DFT results

According to DFT-LDA, tetragonal ordered Mg0.2Zn0.8S [I-4, no. 82] has a harmonic mean of the directional hole effective masses of 0.407 m_e, a Hill shear modulus of 29.12 GPa, a polycrystalline Young's modulus (Hill) of 78.52 GPa, an elastic stiffness constant C11 of 117.9 GPa and an elastic stiffness constant C12 of 65.98 GPa.
According to optB88-vdW, LaAuS3 [P21/m] has a formation energy of -1.30 eV per atom.
According to AM05, C54 TiGe2 [Fddd] has a density of states N(E) averaged over approximately E_F ± 0.2 eV of 0.365 states/eV per atom.
At the PET-OMAD-S (machine-learned potential) level, monoclinic Mg2SnS3O [Cm, no. 8] (+5.4% shear strain between [001] and [010]) (remark: without LO-TO splitting) shows a highest phonon wavenumber at q = 0 (without LO–TO splitting) of 550 cm-1.